When As1 B2 P1 (I-42d, No. 122) is calculated with DFT (LDA), the calculated minimum direct band gap is 1.282 eV.
When TaMo2 (Cmme) is calculated with hybrid DFT (HSE06) (remark: doubtful: it includes the strain energy of another functional's geometry), the formation energy per atom is -0.05 eV atom⁻¹.